DFT results

Within r²SCAN, C at the O position (C_O) in rocksalt MgO (spin-polarized, total moment 1 μB at charge state +5 and 0 μB at charge state +4) (remark: it has rearranged away from the named sites; one charge is never the lowest (negative U); an unsure charge correction; one charge would lose its carrier to a band) is found to have an offset ΔQ of the potential energy curve minima for charge states +5 and +4 of 1.33 amu^½ Å and a max. atomic displacement, +5/+4 of 0.15 Å.

the gas-phase ligand exchange SiHBr3 + AlH3 → SiH2Br2 + AlH2Br was studied in transition-state theory with Eckart tunneling on ωB97M-V//ωB97X-D3(BJ) (remark: not checked against measurements; overstated, as the saddle lies below the reactants), where its log₁₀ of the second-order rate constant (cm³ molecule⁻¹ s⁻¹) in the infinite-pressure limit at 100 °C equals -15.1, its log₁₀ of the second-order rate constant (cm³ molecule⁻¹ s⁻¹) in the infinite-pressure limit at 200 °C equals -14.8, its log₁₀ of the second-order rate constant (cm³ molecule⁻¹ s⁻¹) in the infinite-pressure limit at 300 °C equals -14.6 and its log₁₀ of the second-order rate constant (cm³ molecule⁻¹ s⁻¹) in the infinite-pressure limit at 400 °C equals -14.4.

Within GGA-PBEsol, the band of the C-H stretch of CH bonded to two C and Mg (5 modes per cell) at the reacting site after the step O-SiMe3* + MgCp2 → O-Mg(C5H5)* + Si(C5H5)Me3 (earlier: SiMe3(NMe2) binds at O-H and loses NMe2 as HNMe2) on hydroxylated (101) face of α-cristobalite SiO2 with 4.9 OH nm⁻² present as single silanols (lateral cell size 1.6 nm²) (remark: not checked against measurements; the product may have lower forms; rough, from few k-points) is found to have an in-plane IR intensity per cell (x + y) of 6.2 km/mol.

A W interstitial defect (W_i) in baddeleyite-type HfO2 (spin-polarized, total moment 0 μB at charge state 0 and 1 μB at charge state -1) was studied in DD-r²SCAN (remark: the spin is unsure; a lower electronic state was found; from an extrapolated curve; such barriers missed their lab check, and real ones can be far lower), where its classical electron capture barrier at charge 0 from the configuration coordinate diagram equals 0.08 eV and its Eb (Marcus), electron capture, q = 0 equals 0.02 eV.

AlCpI2 adsorbed on Al-terminated D023-ZrAl3(110) was studied in r²SCAN+rVV10//rev-vdW-DF2 (remark: the same calculation in rev-vdW-DF2 missed its lab check; some starts fell apart, so it may be short-lived), where its adsorbate binding energy (negative = attractive) equals -2.43 eV and its E_form using solid Al and CH4, HI and H2 gases as references equals 2.02 eV.

Within optB88-vdW//rev-vdW-DF2, MoO2Br2* → MoOBr2* + O* on Cl-precovered, Si-terminated tetragonal MoSi2(112) (8.1 Cl/nm²) (simulation cell of 1.24 nm² in the surface plane) (remark: the same calculation in rev-vdW-DF2 missed its lab check on clean surfaces' barriers; the layer has a lower arrangement that the search missed; the surface itself rearranges; the layer rearranges into a higher form than its reference, and a lower one may exist; may include a further rebuilding of the surface; any barrier to entering the layer is left out) is found to have a TS energy vs. gas-phase reactant of -0.70 eV.

zinc blende ZnS with Ca on 8.33% of the cation sites (stress-free, one quasi-random Zn44Ca4S48 cell) was studied in r²SCAN+rVV10 (remark: not checked against measurements), where its lattice parameter a equals 5.438 Å.

A B atom (in BCl2; bonded to 2 Cl, and to O of the surface) of reacted BCl3 (split into BCl2 (on O) and Cl (on In)) on (111)-oriented bixbyite In2O3 with a bare surface (coverage 0.56 × 10¹⁴ cm⁻²) was studied in r²SCAN on r²SCAN+rVV10 geometries (remark: other products may be lower), where its Q_Bader of B (ground state) equals 2.17 e, its Bader charge on B in the core-hole state, including the charge of the hole equals 1.16 e and its ΔN_Bader of the adsorbate (core-hole state minus ground state, overestimates charge transfer) equals 0.57.

Within r²SCAN with a full core hole, the mean spectrum of 8 random O atoms in amorphous In-Ga-Zn oxide (In:Ga:Zn = 2:1:1) (defect-free, quenched sample 8, 1 eV broadening, energy scale calibrated to ZnO's measured peak) (remark: such values missed their lab check; a learned potential made the glass) is found to have a rising-edge energy at 0.25 Mb in the O K-edge absorption spectrum of 532.19 eV, an O K-edge XAS centroid (528–548 eV) of 538.48 eV and an O K-edge absorption peak energy (single peak) of 534.0 eV.

Within r²SCAN-D4/SMD//B3LYP-D4 with 12 explicit outer waters, the solution equilibrium [Sc(NH2OH)(H2O)6]^3+ <=> [Sc(NH2O)(H2O)5]^2+ + H2O + H^+ (water as solvent) (ligand, in any protonation state: hydroxylamine) (remark: the same calculation in ωB97M-V/SMD missed its lab check; the method's mean absolute error on like measurements is 2.6 log units; a structure keeps a stray imaginary mode) is found to have an ionisation constant pKa at 25 °C of 1.2.

An In atom (bonded to 5 O; to 6 O without the defect; 2.36 Å from the defect) at an O vacancy (charge 0; the missing O was bonded to 2 In and 2 Zn; nearest metals In at 1.3 Å, Zn at 2.1 Å, In at 2.4 Å, Zn at 3.1 Å and Zn at 3.1 Å) in amorphous multicomponent oxide with In, Ga and Zn cations in a mole ratio of 2:1:3 was studied in r²SCAN (remark: not checked against measurements; a learned potential made the glass; with the core hole its sign may differ), where its In 1s BE shift (initial state only) vs. mean In BE of the defect-free film equals 0.04 eV and its ΔEB(In 1s, initial state) with respect to the same site in the defect-free cell equals 0.35 eV.

Cd at the Ti position (Cd_Ti) in TiSi2 (space group No. 63) (element-rich limits at μi = μi(pure element) or where a vacancy formation energy reaches zero, other compounds neglected) was studied in PBEsol on r²SCAN geometries (remark: not checked against measurements), where its heat of solution of bulk cadmium at the Ti-rich limit equals 5.23 eV and its heat of solution of bulk cadmium at the Si-rich limit equals 3.22 eV.

the reaction AlH(CH3)2* → AlH(CH3)* + CH3* on Al-terminated Al3Ta(110) precovered with 7.2 Br per nm² (1.4 nm² cell) was studied in optB88-vdW//rev-vdW-DF2 (remark: the same calculation in rev-vdW-DF2 missed its lab check on clean surfaces' barriers; the layer has a lower arrangement that the search missed; the surface itself rearranges; counts from the reactant's rearranged layer; the top may be too high, as its layer is in a higher form than the reactant's; may include a further rebuilding of the surface; any barrier to entering the layer is left out), where its TS energy vs. gas-phase reactant equals -0.44 eV.

Within HSE06 ΔSCF on r²SCAN+rVV10 geometries, a Hf atom (bonded to 4 N, and to 2 N of the surface) of intact adsorbed Hf(NMe2)4 on NH2/NH-terminated β-Si3N4(10-10) with 4.5 NH2 nm⁻² and 4.5 NH nm⁻² (coverage 0.76 × 10¹⁴ cm⁻²) (remark: its lab check passed, but had no case like this; its calibration, in a metal, may not carry over; less sure for a transition metal in a compound) is found to have a Hf 4f7/2 binding energy (referenced to the vacuum level of the adsorbate-free surface, calibrated to one measured line) of 18.64 eV.

Within rev-vdW-DF2, decomposition of Si3H8* to SiH3SiHSiH3* + H* on Co/Si-terminated CoSi(100) preloaded with 1.9 (EtCp)/nm² (simulation cell of 1.56 nm² in the surface plane) (remark: this method missed its lab check on clean surfaces' barriers; it may split as it lands; the barrier may be too high, as the path starts above the reactants' lowest state) is found to have an activation energy (Ea) relative to the adsorbed reactant state of 0.53 eV.

An O atom (neighbours In at 2.06 Å (which has 6 O), In at 2.07 Å (6 O), In at 2.14 Å (4 O); 3.14 Å from the defect) at an O vacancy with one H 3.4 Å away (charge 0; as H on metal; the missing O was bonded to 2 In and 1 Ga; the metals nearest to the vacant site are In at 2.0 Å, In at 2.1 Å, In at 3.4 Å, In at 3.5 Å and In at 3.7 Å) in amorphous In-Ga oxide (In:Ga = 3:1) was studied in HSE06 on r²SCAN geometries (remark: a learned potential made the glass; this form is never the stable one in HSE06), where its local s spin magnetization inside the PAW sphere equals 0.007 electrons and its np↑ − np↓ within the atomic PAW sphere equals 0.078 electrons.

Within HSE06 on r²SCAN geometries, Zn-substituted InAlP2 (P-4m2, 12.5% of the In sublattice, dopant concentration 1.4×10²¹ cm⁻³) (non-SOC calculation, ordered alloy host at its undoped r2SCAN lattice constants, periodic neutral impurity array) (remark: not checked against measurements) is found to have an energy of the conduction valley at 0.21 of the way from Γ to Z relative to the band edge in the undoped host of 0.136 eV, a change in the conduction valley energy at 0.21 of the Γ→Z path relative to the band edge due to doping of -0.021 eV, a conduction valley energy at R relative to the CB edge, undoped host of 0.327 eV and a doping-induced change in the R conduction-valley energy relative to the CBM of -0.014 eV.

Within r²SCAN, B trapped at a vacancy of Ru in Ru2Al3 (space group I4/mmm) (B next to 4 Ru and 1 Al, one Al atom moved from its own site to a site of Ru, including the vacancy's formation, B taken from α-rhombohedral B, removed Ru referred to the pure element) (remark: not checked against measurements) is found to have an E_sol (no ZPE) of 2.36 eV.

Within PBEsol ΔSCF on HSE06 geometries, a Si atom (bonded to 1 H at 1.48 Å, 2 O at 1.62 to 1.64 Å and 1 Si at 2.30 Å; bonded to the added H; at the interface) at interstitial H (charge -1; 1.0 Å into the amorphous SiO2 from the interface) in a stack of SiO2/Si0.5Ge0.5(001) stack with the Si0.5Ge0.5 coherently strained to silicon (remark: atoms' shifts narrowly missed their lab check; one small model of the interface; the alloy is an ordered stand-in; includes a wider rearrangement of the stack; atoms move off their sites; the frozen core made Si's shifts 12% too large in test molecules) is found to have a Si 2p BE shift (reference: mean line position inside defect-free Si0.5Ge0.5) of 1.27 eV, an initial-state component of the Si 2p binding-energy shift, referenced to the average peak position inside the pristine Si0.5Ge0.5 of 0.13 eV and a screening contribution to the Si 2p core-level shift, referenced to the average inside the Si0.5Ge0.5 without the defect of 1.14 eV.

ZrO2, polar orthorhombic Pca21 structure, O sublattice 1.56% vacant with no charge compensation ((001) film, biaxial strain of 0%, Zr32O63 cell, homogeneous reversal via Pbcm in which oxygen passes through the cation planes) was studied in GGA-PBEsol (remark: the same calculation in r2SCAN+rVV10 missed its lab check; real films switch at far lower fields), where its ideal coercive field from the steepest point of the switching energy profile, forward equals 13.7 MV/cm and its intrinsic coercive field from the maximum slope of the switching path, backward equals 13.7 MV/cm.

Within PBEsol on r²SCAN geometries, Mn at the Si position (Mn_Si) in Ti3SiC2 (space group No. 194) is found to have a μ(Mn) of 2.70 Bohr magnetons.

Within DD-PBE0, interstitial F in a-InGaZnO4 at a reduced density of 5.24 g/cm³ (site where it relaxes to a fluoride ion in the -1 charge state, F coordinated to Zn (2.05 Å) and In (2.19 Å), Fermi level at the CBM, relative to ½F2) (remark: a learned potential made the glass; not checked against measurements; one site in one model) is found to have a defect formation energy E^f[X^q] for q = -1 of -3.73 eV.

Within HSE, interstitial H near the interface of Si3N4 on GaN(1-100) (0.0 Å into the GaN from interface 2, bonded to 1 N at charge +1, bonded to 1 Si at charge -1) (remark: one site in one model; its depth differs with its charge) is found to have a net spin polarization N↑ − N↓ in charge state +1 of 0.00 Bohr magnetons, a nearest-neighbor distance of the H atom, to N, charge state +1 of 1.014 Å and a partial charge of the hydrogen atom from intrinsic atomic orbitals, charge state +1 of 0.29 e.

Within r²SCAN, (100) cleavage through a layer of substitutional Zr on Cu sites in Cu (space group No. 225) (Γ_Zr = 3.92 nm⁻² (1 per 4 primitive 2D cells), cell charge q = 0, cleaved between atomic planes spaced by 1.79 Å) is found to have a cohesive stress at a rigid separation of 2.2 Å of 5.00 GPa.